Relaxed structures from a DFT study of Ga on Hf's site near the interface of amorphous HfO2 on amorphous InGaZnO4

They can include metastable forms and reference structures, such as a clean host or a free molecule. Learned potentials proposed many of the starting structures, and made any amorphous part.

A periodic cell (Ga21Hf39In20O160Zn20, charge +1), relaxed in HSE06:
260
Lattice="11 0 0 0 11 0 0 0 26.3517" pbc="T T T"
O 7.899 0.956 0.046
O 6.081 8.37 0.089
In 1.725 9.215 0.248
O 4.422 5.636 0.381
O 5.112 0.08 0.481
O 3.468 8.207 0.613
Ga 0.856 4.267 0.706
O 10.291 5.479 0.725
In 9.501 2.11 0.916
Zn 5.173 1.989 1.032
O 0.206 7.83 1.064
O 7.709 9.725 1.461
Zn 6.975 7.486 1.621
O 7.177 5.41 1.687
In 9.719 9.415 1.845
In 4.817 9.527 1.785
O 0.728 10.201 1.833
In 1.844 0.974 1.911
O 1.834 5.336 1.924
Zn 7.256 0.526 2.038
O 0.736 2.794 1.979
In 3.67 6.54 2.129
O 3.593 2.11 2.205
Ga 9.006 5.464 2.177
O 6.594 2.384 2.342
O 8.79 7.398 2.312
Ga 0.696 6.738 2.484
O 9.222 3.639 2.638
O 9.212 0.875 2.682
O 5.338 7.723 2.765
O 3.186 10.404 2.801
Zn 2.947 3.742 2.924
Zn 6.199 4.183 2.937
O 2.026 7.804 3.076
O 4.487 4.884 3.447
O 5.852 10.802 3.374
O 10.475 5.878 3.573
Ga 1.632 9.575 3.579
Zn 4.22 0.878 3.701
Zn 8.128 2.401 3.83
In 0.085 3.799 3.788
O 10.293 9.239 3.916
O 1.196 0.557 4.074
O 7.634 5.969 4.549
In 9.088 7.558 4.519
In 10.168 0.325 4.587
O 1.974 4.018 4.579
In 5.762 7.164 4.746
Ga 6.818 10.356 4.853
O 6.755 3.26 5.013
O 3.663 6.836 4.974
O 7.259 8.623 4.961
O 8.157 0.641 5.244
O 10.215 2.603 5.204
O 3.723 1.663 5.382
O 2.052 9.41 5.426
In 3.595 4.85 5.569
Ga 7.23 4.791 5.905
In 1.994 0.592 6.085
Zn 5.412 2.132 6.063
Ga 2.993 8.018 6.163
O 5.954 0.071 6.329
O 5.611 5.596 6.319
O 9.901 7.469 6.453
O 10.945 10.724 6.489
O 4.738 8.469 6.746
Zn 0.358 8.774 6.771
Ga 10.628 3.031 6.949
Ga 7.724 0.967 7.093
O 8.297 4.886 7.412
O 1.788 7.426 7.395
O 0.045 4.745 7.451
Ga 4.852 10.143 7.489
O 0.987 1.9 7.61
O 3.258 4.529 7.589
Ga 9.737 6.075 7.595
O 6.46 2.243 7.702
Zn 5.538 6.955 7.744
O 3.107 10.702 7.701
O 9.178 2.162 7.772
Zn 1.707 5.617 8.124
O 8.438 10.586 8.075
In 10.374 0.375 8.437
O 7.16 7.306 8.714
O 0.565 9.534 8.839
In 7.793 3.454 8.942
O 5.722 10.427 9.054
Zn 2.013 2.271 9.172
Ga 4.178 4.553 9.281
O 4.492 6.441 9.289
O 10.222 6.666 9.338
In 7.536 9.216 9.293
Ga 2.339 10.012 9.265
Zn 5.494 1.416 9.463
O 3.92 2.71 9.555
O 6.096 4.499 10.037
O 3.605 8.913 9.996
O 2.361 5.433 10.146
Ga 10.87 8.331 10.072
O 2.135 0.487 10.287
O 7.167 1.977 10.31
O 10.082 0.919 10.394
In 6.313 6.622 10.566
Ga 3.13 7.162 10.567
O 9.255 9.029 10.616
O 8.949 3.984 10.662
Ga 9.584 5.708 10.8
O 1.365 2.783 10.968
O 1.356 7.934 11.093
O 6.455 8.811 11.107
Ga 4.882 9.878 11.079
O 5.013 0.7 11.298
In 8.338 0.735 11.408
Zn 0.629 0.673 11.566
In 3.374 1.883 11.579
O 8.153 6.471 11.634
Zn 6.804 3.44 11.71
Ga 1.675 4.442 11.673
O 10.942 5.232 11.945
O 4.532 6.763 11.901
O 3.483 3.956 12.17
In 9.83 3.33 12.561
In 8.566 8.498 12.562
O 0.283 10.026 12.605
O 4.18 9.451 12.746
O 7.927 2.242 12.934
Ga 4.465 5.247 12.915
Ga 1.02 8.389 12.973
O 8.152 10.576 13.065
O 10.777 1.649 13.22
O 6.206 4.6 13.221
O 2.664 1.104 13.36
O 10.361 7.543 13.401
Zn 5.48 8.272 13.412
O 1.96 6.759 13.476
O 1.157 4.004 13.62
Zn 7.761 5.877 13.769
O 7.191 7.683 13.822
Zn 10.247 10.811 13.969
O 9.347 4.688 14.099
Zn 3.286 10.384 14.133
Hf 0.191 5.797 14.189
Hf 1.442 2.203 14.484
Hf 7.454 1.089 14.687
O 4.231 5.562 14.738
O 1.848 8.938 14.746
O 5.689 2.38 15.114
Hf 2.971 7.2 15.254
O 4.683 8.273 15.253
Hf 5.677 4.343 15.442
O 9 0.029 15.46
O 0.69 0.433 15.552
O 6.072 10.956 15.684
O 8.454 2.486 15.807
O 2.884 2.701 15.873
O 7.321 5.347 15.88
O 1.61 5.753 15.864
O 0.135 2.924 15.968
O 10.181 6.092 16.007
O 3.396 10.792 16.06
Hf 9.169 4.383 16.34
Hf 4.526 1.363 16.524
Hf 10.057 1.298 16.636
O 7.558 8.452 16.7
Hf 5.773 9.158 16.687
Hf 1.351 9.825 16.681
O 2.44 7.924 17.129
O 10.854 8.375 17.085
O 5.353 4.314 17.37
Hf 1.765 3.424 17.511
Hf 0.626 6.523 17.499
O 10.861 4.389 17.753
O 5.145 7.46 17.841
O 10.463 10.708 17.847
Hf 9.035 8.973 17.932
O 5.848 1.495 18.046
O 8.298 4.684 18.188
Hf 6.685 6.141 18.158
O 3.489 2.337 18.282
O 2.275 10.3 18.345
O 9.412 2.126 18.389
O 5.115 9.94 18.525
O 1.077 1.967 18.601
O 2.07 5.236 18.579
O 7.99 10.587 18.586
O 8.108 7.375 18.967
Hf 3.534 8.528 18.989
Hf 5.252 3.221 19.166
Hf 9.815 3.935 19.426
O 10.498 6.161 19.353
Hf 2.574 0.875 19.648
O 1.621 7.796 19.615
Hf 9.62 0.524 19.672
O 5.825 5.332 19.704
Hf 6.308 0.227 19.751
O 9.982 8.992 19.886
O 6.898 2.552 20.17
O 4.59 1.266 20.373
Hf 1.31 5.831 20.419
Ga 9.337 7.22 20.448
O 0.464 0.246 20.618
O 4.226 7.576 20.611
O 2.985 9.928 20.598
O 0.478 4.013 20.704
O 4.183 3.786 20.785
O 9.589 2.349 20.893
O 8.109 0.189 20.99
O 8.804 5.07 21.026
Hf 0.811 9.147 21.044
O 2.293 1.974 21.383
O 6.04 9.823 21.391
Hf 4.659 5.668 21.552
O 0.189 7.108 21.717
Hf 7.586 3.374 21.849
O 8.172 7.701 21.811
Hf 0.402 2.201 21.865
O 2.554 5.904 21.964
O 6.496 5.07 22.247
Hf 4.215 9.184 22.2
Hf 4.134 2.28 22.312
Hf 7.978 9.678 22.351
O 8.979 5.121 22.454
O 10.154 9.549 22.505
O 2.122 8.685 22.581
O 4.079 0.175 22.818
O 6.173 2.359 22.895
O 5.14 7.281 22.989
O 4.139 4.223 23.2
O 0.627 0.74 23.432
Hf 7.249 6.631 23.357
Hf 1.552 6.95 23.41
O 8.664 2.735 23.477
O 0.412 3.286 23.535
O 7.209 8.636 24.009
O 8.525 10.888 24.025
O 3.274 2.033 24.305
Hf 9.728 4.246 24.445
O 4.043 9.182 24.43
Hf 10.427 10.326 24.352
O 0.169 5.888 24.513
O 6.132 0.247 24.601
Hf 7.197 1.992 24.73
O 3.007 6.295 24.659
O 8.658 6.138 24.811
Hf 4.131 0.148 24.854
O 6.002 5.844 24.862
O 0.647 8.516 24.864
Hf 1.217 1.93 24.996
Hf 3.931 4.314 25.147
Hf 4.661 7.363 25.251
O 5.546 3.038 25.736
Hf 10.197 7.148 25.749
Hf 7.339 9.916 25.709
O 8.245 3.55 25.787
O 9.306 9.053 25.815
O 10.79 0.688 25.905
O 10.746 3.202 25.917
O 2.225 3.623 25.981
O 2.363 0.263 26.079
Zn 6.768 4.767 26.272

A periodic cell (Ga21Hf39In20O160Zn20, net moment 1 μB), relaxed in HSE06:
260
Lattice="11 0 0 0 11 0 0 0 26.3517" pbc="T T T"
O 7.886 0.939 0.05
O 6.067 8.358 0.074
In 1.724 9.241 0.242
O 4.418 5.654 0.385
O 5.127 0.077 0.481
O 3.457 8.222 0.625
Ga 0.882 4.266 0.731
O 10.352 5.501 0.796
In 9.487 2.095 0.889
Zn 5.197 1.995 1.014
O 0.211 7.874 1.099
O 7.684 9.701 1.476
Zn 6.987 7.477 1.593
O 7.19 5.394 1.677
In 4.829 9.522 1.778
In 9.716 9.453 1.845
O 0.746 10.225 1.849
In 1.88 0.985 1.912
O 1.855 5.353 1.948
Zn 7.251 0.515 2.024
O 0.828 2.826 2.039
In 3.666 6.552 2.126
O 3.637 2.112 2.22
Ga 9.014 5.458 2.187
O 6.614 2.38 2.348
O 8.796 7.39 2.308
Ga 0.691 6.741 2.487
O 9.245 3.629 2.638
O 9.227 0.854 2.66
O 5.351 7.715 2.756
O 3.209 10.404 2.814
Zn 2.936 3.737 2.925
Zn 6.187 4.182 2.897
O 2.022 7.803 3.104
O 5.866 10.799 3.381
O 4.496 4.88 3.453
O 10.481 5.886 3.603
Ga 1.65 9.582 3.574
Zn 4.244 0.881 3.705
Zn 8.127 2.404 3.811
In 0.099 3.812 3.804
O 10.279 9.253 3.917
O 1.213 0.56 4.086
O 7.648 5.961 4.542
In 9.098 7.559 4.509
In 10.181 0.333 4.58
O 1.988 4.016 4.606
In 5.78 7.15 4.726
Ga 6.835 10.349 4.852
O 6.774 3.247 5.027
O 3.686 6.839 4.979
O 7.266 8.614 4.974
O 8.17 0.64 5.238
O 10.228 2.603 5.208
O 3.739 1.657 5.391
O 2.056 9.411 5.432
In 3.618 4.848 5.563
Ga 7.245 4.787 5.898
In 2.005 0.596 6.084
Zn 5.427 2.134 6.06
Ga 3.003 8.019 6.16
O 5.973 0.068 6.331
O 5.629 5.594 6.317
O 9.91 7.473 6.45
O 10.95 10.727 6.489
O 4.74 8.476 6.756
Zn 0.369 8.778 6.757
Ga 10.639 3.032 6.95
Ga 7.734 0.969 7.085
O 0.057 4.746 7.449
O 8.312 4.888 7.407
O 1.798 7.425 7.392
Ga 4.861 10.15 7.488
O 0.996 1.901 7.612
O 3.276 4.527 7.585
Ga 9.751 6.078 7.588
O 6.469 2.24 7.705
Zn 5.549 6.958 7.733
O 3.118 10.714 7.706
O 9.186 2.163 7.77
Zn 1.722 5.614 8.113
O 8.444 10.589 8.074
In 10.383 0.375 8.432
O 7.17 7.306 8.708
O 0.577 9.536 8.836
In 7.801 3.456 8.935
O 5.73 10.432 9.055
Zn 2.025 2.271 9.17
Ga 4.191 4.555 9.273
O 4.502 6.446 9.28
O 10.233 6.669 9.33
In 7.542 9.215 9.286
Ga 2.349 10.014 9.263
Zn 5.5 1.418 9.459
O 3.929 2.71 9.557
O 6.103 4.5 10.022
O 3.614 8.917 9.996
O 2.373 5.431 10.135
Ga 10.879 8.332 10.066
O 2.145 0.487 10.289
O 7.174 1.979 10.304
O 10.089 0.918 10.389
O 8.971 3.982 10.643
In 6.318 6.623 10.561
Ga 3.138 7.162 10.557
O 9.262 9.028 10.606
Ga 9.595 5.708 10.79
O 1.368 2.783 10.96
O 1.367 7.934 11.084
O 6.461 8.809 11.096
Ga 4.892 9.88 11.08
O 5.022 0.704 11.299
In 8.343 0.73 11.399
Zn 0.636 0.67 11.564
In 3.378 1.882 11.582
O 8.161 6.468 11.619
Zn 6.796 3.427 11.705
Ga 1.682 4.441 11.663
O 10.959 5.235 11.93
O 4.534 6.766 11.89
O 3.482 3.957 12.166
In 9.84 3.32 12.541
In 8.574 8.492 12.553
O 0.282 10.018 12.591
O 4.192 9.46 12.75
O 7.931 2.235 12.919
Ga 4.462 5.254 12.908
Ga 1.03 8.387 12.967
O 8.136 10.565 13.045
O 10.781 1.64 13.207
O 6.194 4.589 13.194
O 2.66 1.098 13.355
O 10.37 7.541 13.382
Zn 5.487 8.283 13.427
O 1.973 6.759 13.465
O 1.157 3.993 13.613
Zn 7.75 5.863 13.766
O 7.195 7.676 13.805
Zn 10.261 10.803 13.967
O 9.359 4.683 14.063
Zn 3.292 10.383 14.143
Hf 0.201 5.795 14.174
Hf 1.441 2.196 14.489
Hf 7.442 1.071 14.67
O 4.234 5.568 14.729
O 1.848 8.935 14.739
O 5.675 2.362 15.102
Hf 2.973 7.205 15.257
O 4.685 8.281 15.257
O 8.99 0.009 15.435
Hf 5.665 4.325 15.432
O 0.682 0.417 15.542
O 6.072 10.948 15.692
O 8.445 2.466 15.774
O 7.319 5.319 15.803
O 1.615 5.755 15.85
O 2.878 2.7 15.876
O 0.119 2.898 15.959
O 10.181 6.09 15.973
O 3.388 10.799 16.062
Hf 9.174 4.368 16.295
Hf 4.527 1.358 16.541
Hf 10.035 1.276 16.621
O 7.563 8.444 16.704
Hf 5.782 9.149 16.707
Hf 1.337 9.816 16.693
O 2.433 7.93 17.128
O 10.843 8.364 17.087
O 5.362 4.295 17.359
Hf 1.76 3.417 17.522
Hf 0.613 6.508 17.489
O 10.861 4.397 17.712
O 5.138 7.454 17.834
O 10.464 10.697 17.842
Hf 9.031 8.952 17.965
O 5.849 1.494 18.061
O 8.285 4.671 18.096
Hf 6.666 6.118 18.161
O 3.479 2.323 18.286
O 2.264 10.313 18.345
O 9.379 2.106 18.355
O 5.116 9.94 18.532
O 1.054 1.992 18.64
O 2.059 5.226 18.577
O 7.984 10.576 18.584
O 8.074 7.354 18.966
Hf 3.523 8.541 19.002
Hf 5.249 3.22 19.192
O 10.503 6.165 19.326
Hf 9.809 3.915 19.391
O 1.616 7.8 19.622
Hf 9.618 0.526 19.671
Hf 2.562 0.874 19.675
O 5.783 5.33 19.691
Hf 6.311 0.236 19.771
O 9.947 8.948 19.901
O 6.884 2.574 20.206
O 4.582 1.276 20.383
Hf 1.292 5.836 20.424
Ga 9.262 7.099 20.455
O 0.456 0.224 20.619
O 4.221 7.588 20.615
O 2.993 9.936 20.594
O 0.437 4.035 20.723
O 8.604 5.019 20.685
O 4.156 3.797 20.791
O 9.609 2.33 20.853
O 8.112 0.17 20.985
Hf 0.757 9.127 21.046
O 2.273 1.979 21.402
O 6.031 9.827 21.402
Hf 4.631 5.69 21.566
O 0.161 7.085 21.721
O 8.146 7.675 21.82
Hf 0.382 2.22 21.887
Hf 7.63 3.481 21.862
O 2.528 5.917 21.974
O 6.438 5.109 22.242
Hf 4.196 9.19 22.213
Hf 4.141 2.302 22.321
Hf 7.969 9.648 22.347
O 10.141 9.539 22.519
O 2.094 8.685 22.573
O 4.076 0.187 22.823
O 8.83 5.137 22.809
O 6.178 2.411 22.914
O 5.094 7.313 23.018
O 4.105 4.237 23.203
O 0.612 0.759 23.444
O 8.718 2.672 23.434
Hf 7.296 6.576 23.406
Hf 1.521 6.958 23.422
O 0.414 3.313 23.558
O 7.245 8.62 24.022
O 8.509 10.903 24.024
O 3.269 2.043 24.306
Hf 9.698 4.277 24.442
O 4.001 9.204 24.45
Hf 10.416 10.341 24.36
O 0.112 5.928 24.528
O 6.127 0.224 24.585
Hf 7.241 1.946 24.662
O 2.97 6.31 24.675
O 5.949 5.804 24.837
Hf 4.131 0.167 24.856
O 0.638 8.545 24.875
Hf 1.214 1.957 25.008
O 8.575 6.213 25.067
Hf 3.961 4.311 25.155
Hf 4.636 7.364 25.231
O 5.551 3.028 25.733
O 8.237 3.52 25.749
Hf 7.33 9.904 25.709
Hf 10.185 7.17 25.806
O 10.79 0.693 25.913
O 9.319 9.105 25.855
O 10.766 3.2 25.974
O 2.248 3.63 25.999
O 2.37 0.294 26.102
Zn 6.806 4.779 26.239

A periodic cell (Ga21Hf39In20O160Zn20, charge -1), relaxed in HSE06:
260
Lattice="11 0 0 0 11 0 0 0 26.3517" pbc="T T T"
O 7.882 0.951 0.05
O 5.995 8.401 0.036
In 1.676 9.297 0.211
O 4.285 5.743 0.407
O 5.146 0.093 0.483
Ga 0.911 4.291 0.749
O 3.389 8.282 0.666
O 10.378 5.541 0.831
In 9.494 2.095 0.872
Zn 5.218 2.017 0.999
O 0.154 7.948 1.11
Zn 6.982 7.434 1.461
O 7.629 9.695 1.49
O 7.182 5.357 1.627
In 4.842 9.53 1.778
In 9.685 9.516 1.843
In 1.906 1.007 1.922
O 0.749 10.27 1.854
Zn 7.243 0.525 2.022
O 1.827 5.375 1.996
O 0.873 2.853 2.069
O 3.666 2.121 2.237
Ga 8.993 5.461 2.182
In 3.608 6.598 2.183
O 8.759 7.384 2.299
O 6.62 2.377 2.375
Ga 0.626 6.764 2.454
O 9.238 0.831 2.633
O 9.252 3.624 2.62
O 5.36 7.703 2.718
Zn 6.151 4.189 2.817
O 3.221 10.41 2.83
Zn 2.924 3.738 2.929
O 1.959 7.809 3.125
O 5.867 10.8 3.39
O 4.495 4.874 3.457
O 10.453 5.899 3.614
Ga 1.645 9.6 3.56
Zn 4.26 0.889 3.713
Zn 8.119 2.429 3.809
In 0.101 3.841 3.806
O 10.249 9.27 3.909
O 1.213 0.572 4.094
O 7.649 5.941 4.518
In 9.088 7.561 4.487
In 10.181 0.344 4.573
O 1.988 4.018 4.625
In 5.795 7.131 4.677
Ga 6.84 10.338 4.849
O 3.693 6.846 4.937
O 7.259 8.601 4.987
O 6.788 3.222 5.066
O 8.174 0.631 5.233
O 10.219 2.615 5.194
O 3.741 1.653 5.402
O 2.05 9.416 5.425
In 3.631 4.852 5.55
Ga 7.245 4.783 5.888
In 2.006 0.593 6.082
Zn 5.428 2.129 6.067
Ga 3.003 8.017 6.128
O 5.978 0.06 6.328
O 5.631 5.603 6.297
O 9.903 7.473 6.437
O 10.947 10.724 6.485
O 4.726 8.473 6.75
Zn 0.368 8.771 6.736
Ga 10.633 3.03 6.939
Ga 7.733 0.961 7.077
O 0.054 4.743 7.439
O 8.312 4.886 7.397
O 1.799 7.41 7.357
Ga 4.861 10.144 7.48
O 0.992 1.9 7.601
O 3.286 4.519 7.569
Ga 9.748 6.078 7.577
O 6.466 2.222 7.714
Zn 5.552 6.962 7.714
O 3.12 10.713 7.706
O 9.185 2.156 7.761
Zn 1.728 5.604 8.09
O 8.444 10.582 8.072
In 10.383 0.367 8.424
O 7.172 7.294 8.696
O 0.582 9.525 8.828
In 7.797 3.45 8.925
O 5.734 10.416 9.044
Zn 2.029 2.264 9.153
Ga 4.197 4.547 9.257
O 4.501 6.444 9.259
O 10.229 6.665 9.32
In 7.54 9.202 9.277
Ga 2.353 10.004 9.259
Zn 5.5 1.399 9.45
O 3.93 2.698 9.544
O 6.101 4.493 9.991
O 3.613 8.913 10.008
O 2.378 5.415 10.109
Ga 10.88 8.324 10.06
O 2.141 0.478 10.278
O 7.17 1.972 10.297
O 10.084 0.906 10.381
In 6.314 6.61 10.55
Ga 3.142 7.146 10.543
O 8.985 3.971 10.617
O 9.261 9.017 10.597
Ga 9.6 5.697 10.782
O 1.362 2.773 10.935
O 1.371 7.914 11.068
O 6.458 8.784 11.083
Ga 4.896 9.856 11.099
O 5.016 0.683 11.287
In 8.334 0.705 11.384
Zn 0.637 0.655 11.551
In 3.376 1.869 11.568
Ga 1.689 4.426 11.638
O 8.161 6.454 11.611
Zn 6.785 3.395 11.696
O 10.975 5.226 11.904
O 4.53 6.752 11.868
O 3.485 3.945 12.139
In 9.851 3.284 12.506
In 8.582 8.478 12.55
O 0.277 9.985 12.557
O 4.223 9.45 12.783
O 7.944 2.208 12.897
Ga 4.455 5.246 12.894
Ga 1.04 8.362 12.958
O 8.059 10.533 13.01
O 6.179 4.561 13.147
O 10.804 1.617 13.186
O 2.664 1.075 13.337
O 1.988 6.744 13.45
O 10.378 7.519 13.365
Zn 5.517 8.292 13.479
O 1.177 3.967 13.586
Zn 7.747 5.825 13.734
O 7.219 7.662 13.822
O 9.385 4.649 14.013
Zn 10.332 10.782 13.973
Hf 0.213 5.761 14.146
Zn 3.293 10.375 14.166
Hf 1.465 2.183 14.489
Hf 7.44 1.016 14.641
O 4.247 5.562 14.714
O 1.848 8.916 14.732
O 5.671 2.31 15.101
Hf 2.969 7.189 15.261
O 4.699 8.258 15.301
Hf 5.657 4.286 15.425
O 9.002 10.958 15.373
O 0.701 0.385 15.505
O 8.449 2.417 15.721
O 7.34 5.236 15.683
O 6.119 10.884 15.729
O 1.623 5.721 15.816
O 2.892 2.684 15.879
O 0.124 2.863 15.935
O 10.184 6.042 15.935
O 3.397 10.804 16.07
Hf 9.168 4.321 16.253
Hf 10.028 1.237 16.58
Hf 4.556 1.333 16.578
Hf 1.302 9.787 16.715
Hf 5.814 9.091 16.756
O 7.491 8.108 16.901
O 2.391 7.904 17.122
O 10.809 8.311 17.098
O 5.389 4.297 17.344
Hf 1.76 3.381 17.527
Hf 0.585 6.453 17.456
O 10.845 4.342 17.711
O 10.494 10.658 17.767
O 5.069 7.472 17.893
O 8.267 4.693 18.016
O 5.911 1.513 18.086
Hf 9.036 8.831 18.077
Hf 6.724 6.199 18.183
O 9.336 2.029 18.294
O 3.513 2.303 18.291
O 2.259 10.281 18.349
O 5.091 9.96 18.51
O 7.946 10.463 18.489
O 1.08 1.932 18.613
O 2.054 5.21 18.557
Hf 3.501 8.529 19.014
Hf 5.314 3.268 19.206
O 8.106 7.315 19.186
O 10.518 6.207 19.268
Hf 9.739 3.837 19.374
Hf 9.674 0.436 19.632
Hf 6.312 0.186 19.73
Hf 2.607 0.864 19.675
O 5.757 5.4 19.667
O 1.623 7.817 19.663
O 9.955 9.184 19.893
O 6.967 2.806 20.23
O 4.672 1.314 20.402
Hf 1.252 5.811 20.384
O 0.546 0.223 20.622
O 3.042 9.963 20.596
O 9.739 2.199 20.744
O 0.442 4.005 20.682
O 8.768 4.942 20.73
Ga 9.227 6.785 20.665
O 4.203 7.615 20.658
O 4.173 3.834 20.787
O 8.089 0.157 20.892
Hf 0.728 9.148 21.025
O 2.329 1.988 21.381
O 6.025 9.805 21.387
Hf 4.572 5.735 21.557
O 0.033 7.051 21.672
Hf 0.422 2.188 21.844
Hf 7.606 3.733 21.916
O 8.161 7.654 21.93
O 2.446 5.942 21.971
O 6.387 5.306 22.212
Hf 4.172 9.22 22.241
Hf 4.181 2.342 22.32
Hf 7.979 9.645 22.294
O 10.132 9.576 22.519
O 2.041 8.678 22.554
O 4.106 0.219 22.83
O 6.209 2.507 22.961
O 5.021 7.399 23.11
O 4.082 4.277 23.201
O 8.84 2.676 23.271
O 8.532 5.197 23.287
Hf 1.418 6.978 23.412
O 0.65 0.775 23.455
O 0.496 3.324 23.534
Hf 7.169 6.699 23.57
O 8.507 0.027 23.974
O 7.228 8.768 24.004
O 3.298 2.076 24.307
Hf 9.794 4.173 24.377
Hf 10.404 10.393 24.354
Hf 7.385 1.874 24.535
O 10.917 5.997 24.488
O 3.885 9.266 24.501
O 6.127 0.267 24.581
O 2.833 6.368 24.676
Hf 4.141 0.212 24.869
O 5.796 5.784 24.873
O 0.583 8.594 24.867
Hf 1.264 1.983 25.018
Hf 4.012 4.33 25.17
Hf 4.479 7.397 25.292
O 8.279 6.601 25.448
O 8.299 3.462 25.664
Hf 7.294 9.944 25.728
O 5.552 3.095 25.785
O 10.797 0.741 25.904
Hf 10.079 7.223 25.85
O 9.316 9.251 25.879
O 10.811 3.223 26.002
O 2.278 3.654 26.019
O 2.375 0.363 26.124
Zn 6.914 4.782 26.14
